DFT results

| Crystal | Symmetry | Theory | Result |
|---|---|---|---|
| CoNi5Pt | Cm | r²SCAN | max. atomic moment 2.05 Bohr magnetons; magnetization 0.88 T; magnitude of the spin polarisation P at the Fermi energy 71 %; min(E_non-FM) − E_FM 49 meV per magnetic atom |
| Ba2Au2Te2S | R-3m | PBE | calculated density 6.78 g/cc; energy of cohesion 3.65 eV/atom; density of states at the Fermi level 0.03 per eV per atom |
| Cl2 In2 O5 Ra3 | #139 | r²SCAN | ΔE_f -2.44 eV/atom |
| Ba1 Ge2 Ru2 | #139 | PBE | calculated density 7.49 g/cc; energy relative to the most stable decomposition products 20 meV per atom; energy of cohesion 5.01 eV/atom; density of states at the Fermi level 0.40 per eV per atom |